Compound & Space group & System & Theory & Remark & Result \\
\hline
Mg$_2$FeRuO$_6$ & R3 & - & r2SCAN+U & - & density 4.89 g/cm³; energy above competing phases 4 meV/atom \\
LiTaO$_3$ & Pnma & - & DFT (r2SCAN) & - & net moment 0.0 μB per atom \\
SnSi3S8 & I-4 & - & r2SCAN+rVV10 & - & energy of formation -0.7 eV per atom \\
Cs$_2$CrI$_4$Br & I4mm & - & r2SCAN+U & - & volume 47 Å³ per atom \\
LiMnSi$_2$O$_6$ & C2/c & - & r2SCAN+U & - & energy of formation -2.7 eV per atom \\
TlBiSe$_2$ & P$\bar{3}$m1 & - & r2SCAN+rVV10 & - & density 7.87 g/cm³; cohesive energy 3.01 eV/atom \\
BiSc3O4Cl4 & P4mm & - & r2SCAN+rVV10 & - & density 4.56 g/cm³; cohesive energy 5.43 eV/atom \\
alpha-TiNBr & Pmmn & - & G0W0 with the Wannier-Mott model (from r2SCAN) & with the Wannier-Mott model standing in for that equation & calculated optical gap by G0W0 and the Bethe-Salpeter equation 1.45 eV \\
elpasolite K2LiScF6 & Fm-3m & - & hybrid DFT (HSE06) & - & calculated band gap 9.5 eV \\
LiNdO$_2$ & P4/mmm & - & DFT (r2SCAN) & - & energy of formation -2.9 eV per atom \\
Na$_2$Fe$_5$O$_7$ & C2 & - & DFT (r2SCAN) & - & volume 12 Å³ per atom \\
CdZn$_2$MnS$_4$ & P3m1 & - & DFT (r2SCAN) & - & gain of the lowest order found, collinear or not, over the try's own 14.3 meV per magnetic atom; gain of a non-collinear order with the crystal held 12.9 meV per magnetic atom; angle between the nearest spins that lie on no one line 120 °; gain of a non-collinear order over the lowest collinear one 12.0 meV per magnetic atom; gain of a non-coplanar order over the lowest flat or collinear one 0.0 meV per magnetic atom; lead of the lowest order, collinear or not, over parallel spins 120 meV per magnetic atom \\
NaRuSn$_4$ & I4/mcm & - & DFT (r2SCAN) & - & volume 23 Å³ per atom \\
SiNF & Pca21 & - & optB86b-vdW & - & net moment 0.0 μB per atom \\
LiNi$_2$O$_2$F & P4/nmm & - & r2SCAN+U & - & density 5.45 g/cm³; energy above competing phases 35 meV/atom \\
Pr3Nb2N6 & I4/mmm & - & DFT (r2SCAN) & - & density 7.01 g/cm³; energy above competing phases -143 meV/atom; states at Fermi level 0.14 per eV per atom \\
RbFeBeAs2 & Cmme & - & r2SCAN+rVV10 & - & density 4.63 g/cm³; cohesive energy 3.58 eV/atom \\
Cs2AgP & Cmcm & - & DFT (r2SCAN) & - & density 4.79 g/cm³; cohesive energy 2.32 eV/atom \\
MoNi$_5$Be$_2$ & I4/mmm & - & DFT (r2SCAN) & - & density 8.32 g/cm³; energy above competing phases 46 meV/atom; cohesive energy 4.77 eV/atom; states at Fermi level 0.48 per eV per atom \\
half-Heusler TiNiSi & - & temperature: 300 & PET-OMAD, anharmonic (SCPH) (on a structure that the potential relaxed and DFT didn't) & - & lowest static frequency in the superlattice at 300 K by SCPH in a learned potential 101 cm⁻¹; static frequency of the softest mode that doubles the cell at 300 K by SCPH in a learned potential 152 cm⁻¹; static frequency of the lowest optical mode at Γ, if it's polar, at 300 K by SCPH in a learned potential 297 cm⁻¹; anharmonicity σ at 300 K by SCPH in a learned potential 0.14; vibrational free energy at 300 K by SCPH in a learned potential 20.8 meV per atom; temperature from which it is stable by SCPH in a learned potential 0.0 K \\
SrCeF$_6$ & Amm2 & - & r2SCAN+rVV10 & - & volume 14 Å³ per atom \\
CaMn$_3$V$_4$O$_{12}$ & C2/m & - & r2SCAN+U & - & energy of formation -2.5 eV per atom \\
CrSnSbO$_6$ & P4$_2$nm & - & r2SCAN+U & - & calculated least direct gap 2.51 eV \\
Ba$_3$InO$_4$Cl & P$\bar{4}$3m & - & r2SCANh & - & energy of formation -2.4 eV per atom \\